- FeIr₄Co₃ in C2/m, substitutional Ni impurity at the Ir site (NiIr), 1 in 16: HSE (remark: doubtful: it includes the strain energy of another functional's geometry) substitution energy E_sub 0.00 eV